DFT results

AgAuIn4 (P4/mmm)
functional: PET-OMat-S (machine-learned potential)
volume: 25.2 Å³ per atom